Simulation summary

r2SCAN+rVV10 gives a free-standing (111) film of 5 cation layers cut from monoclinic (P21/c) HfO2 (with 2 H2O taken up on each face per 49 Å² cell) (remark: not checked against measurements; sensitive to the arrangement of H; the k-mesh can miss a band edge) an IP (average of both sides) of 6.83 eV, an average electron affinity (EA) of the top and bottom surfaces of 2.13 eV and a computed electronic band gap (counting any surface states) of 4.70 eV.